First-principles data

Within PBEsol (partly with r2SCAN force constants) + T-matrix and Boltzmann transport, an yttrium substitutional on gallium in α-gallium oxide (neutral, defect concentration 1 × 10²⁰ cm⁻³) (remark: the same calculation in r2SCAN missed its lab check) is found to have a ⟨τph-def⁻¹⟩ at 1.5 THz (mass difference only) of 0.024 ns⁻¹, a ⟨τph-def⁻¹⟩ at 2 THz (mass difference only) of 0.089 ns⁻¹, a ⟨τph-def⁻¹⟩ at 3 THz (mass difference only) of 0.89 ns⁻¹, a ⟨τph-def⁻¹⟩ at 4 THz (mass difference only) of 6.1 ns⁻¹, a ⟨τph-def⁻¹⟩ at 6 THz (mass difference only) of 5.9 ns⁻¹ and a ⟨τph-def⁻¹⟩ at 8 THz (mass difference only) of 6.2 ns⁻¹.
An arsenic substitutional on oxygen in zinc oxide (charge state -1, free-carrier scattering neglected, defect concentration 1 × 10²⁰ cm⁻³) was studied in PBEsol (partly with r2SCAN force constants) + T-matrix and Boltzmann transport (remark: the same calculation in r2SCAN missed its lab check on dopants that give free carriers), where its ⟨τph-def⁻¹⟩ at 1.5 THz (mass difference only) equals 0.92 ns⁻¹, its ⟨τph-def⁻¹⟩ at 2 THz (mass difference only) equals 3.8 ns⁻¹, its ⟨τph-def⁻¹⟩ at 3 THz (mass difference only) equals 13 ns⁻¹ and its ⟨τph-def⁻¹⟩ at 4 THz (mass difference only) equals 7.5 ns⁻¹.